Ge_{C}–Mg_{C} in C (Fd-3m) (charge -1, spin 1/2, about Cs symmetry, nucleus: C with 4 C at 1.49 to 1.58 Å, 2.24 Å from the atom with the most spin, mean of 2 alike) was studied in HSE06, where its isotropic ¹³C hyperfine coupling constant equals 35.8 MHz, its ¹³C anisotropic hyperfine parameter b (A∥ = a + 2b) equals 1.55 MHz, its spin-up minus spin-down electron count in the atom's Voronoi cell equals 0.019 electrons, its local s-channel spin population (PAW-sphere projection) equals 0.005 electrons and its net p-electron spin within the atom's projector augmented-wave sphere equals 0.006 electrons.
Within PBEsol on HSE06 geometries, Ag on Si's site in 4H-SiC (P63mc) (4H polytype, charge 0, spin 3/2, on the hexagonal site of Si, about C3v symmetry, nucleus: C with 4 Si at 1.88 Å, 4.77 Å from the atom with the most spin, mean of 6 alike) is found to have an isotropic ¹³C hyperfine coupling constant of 3.70 MHz, a ¹³C anisotropic hyperfine parameter b (A∥ = a + 2b) of 1.28 MHz and a spin-up minus spin-down electron count in the atom's Voronoi cell of 0.036 electrons.